[PBEsol] Ti8Si5Ge3 (P2/m), +3% uniaxial strain along [001]: volume = 14.8 Å³ per atom
[RPBE] trigonal ZnPbSeTe (#156): mean electron effective mass = 0.15 electron masses
[PBE+D3(BJ)] orthorhombic SiP2 (#55): mean electron effective mass = 0.31 electron masses
[MACE-MPA-0+D3(BJ) (machine-learned potential)] tetragonal Cu8O3S (#111), +2% strain applied along the [110] axis (remark: doubtful: it relaxed to a cell whose proportions differ from the given one's by over 8%): energy relative to the unstrained cell = -0.118 meV/atom, uniaxial stress, positive in tension = -0.282 GPa
[PBE+U] trigonal Ta2Co2Li2O9 (#165): formation energy = -2.42 eV per atom
[LDA] rhombohedral Hg2PbI6 (#160): hole mass (harmonic mean over directions) = 0.692 m_e
[PET-OMAD-S (machine-learned potential)] monoclinic Sn3Co3Si (#8), under biaxial strain of +2% in the (001) plane: energy relative to the unstrained cell = 7.241 meV/atom, mean in-plane stress, positive in tension = 3.691 GPa
[HSE06] 4H-SiC: calculated band gap = 3.19 eV [lab value: band gap 3.26 eV (4H, indirect)]
[PBE] rhombohedral ordered Mg0.75Zn0.25O (#166), under biaxial strain of -3% in the (0001) plane: lattice constant a = 2.931 Å, lattice constant c = 29.95 Å, density = 4.521 g/cm³, mean distance to the nearest neighbour = 2.093 Å, shortest distance from O to its first shell of neighbours = 2.080 Å, longest distance from O to its first shell of neighbours = 2.141 Å
[HSE06@PBE] orthorhombic AlGa2P3 (#44), under +6.75% shear between [001] and [100]: calculated smallest direct gap = 2.422 eV
[PET-MAD-S 1.6 (machine-learned potential)] HfZrC2 (P4/mmm): shear modulus (Hill average) = 166.1 GPa, Young's modulus (Hill average) = 393.6 GPa, elastic constant C11 = 418.8 GPa, elastic constant C12 = 125.8 GPa, elastic constant C13 = 80.66 GPa, elastic constant C33 = 462.3 GPa
[PBE] monoclinic AlY2BN4 (#8): mean distance from the Y site to its 4 nearest neighbours = 2.293 Å